Within r2SCAN+rVV10, Rb2ReBr5F in I4mm is found to have a mean Bader charge on rubidium atoms of 0.87 e, a mean Bader charge on rhenium atoms of 1.68 e, a mean Bader charge on bromine atoms of -0.55 e and a mean Bader charge on fluorine atoms of -0.69 e.

LaFeO4 in I41/amd was studied in r2SCAN+U shifted to the HSE06 gap, where its RI (long-wavelength limit) equals 2.34, its electronic contribution to the dielectric constant equals 5.46, its refractive index n (λ = 589 nm) equals 3.17, its long-wavelength birefringence equals 0.280, its Δn(589 nm) equals 0.404 and its direct absorption onset at α = 1 μm⁻¹ equals 2.04 eV.

NiZnGe in F-43m was studied in r2SCAN meta-GGA, where its interband part of Im ε(ω) at a photon energy of 0.5 eV equals 25, its interband part of Im ε(ω) at a photon energy of 0.75 eV equals 28, its interband part of Im ε(ω) at a photon energy of 1 eV equals 11, its interband part of Im ε(ω) at a photon energy of 1.25 eV equals 5.7, its interband part of Im ε(ω) at a photon energy of 1.5 eV equals 3.6 and its interband part of Im ε(ω) at a photon energy of 2 eV equals 7.9.

Y2NiRuO6 in P21/c was studied in r2SCAN+U shifted to the HSE06 gap, where its RI (long-wavelength limit) equals 2.32, its electronic contribution to the dielectric constant equals 5.39, its refractive index n (λ = 589 nm) equals 2.60, its long-wavelength birefringence equals 0.086, its Δn(589 nm) equals 0.713 and its direct absorption onset at α = 1 μm⁻¹ equals 1.94 eV.

Na6O(SO4)2 in Fm-3m was studied in GW (G₀W₀@r2SCAN), where its calculated lowest direct bandgap equals 6.45 eV, its quasiparticle renormalization factor Z at the VBM equals 0.77 and its quasiparticle residue at the bottom of the conduction band equals 0.88.

Within r2SCAN meta-GGA, BaPd2In in P6_3/mmc is found to have a Ba 5d partial density of states at the Fermi level per eV per Ba atom of 0.49, a Pd 4d partial density of states at the Fermi level per eV per Pd atom of 0.22, an In 5s partial density of states at the Fermi level per eV per In atom of 0.050 and an In 5p partial density of states at the Fermi level per eV per In atom of 0.68.

trilithium hexafluoroaluminate in Pna2_1 was studied in r2SCAN + spin-orbit coupling, where its SOC-induced valence-band spin splitting equals 0.00 meV and its conduction-band spin splitting equals 0.00 meV.

FrEuW2O8 in C2/c was studied in r2SCAN+U, where its magnetic moment equals 0.50 Bohr magnetons per atom.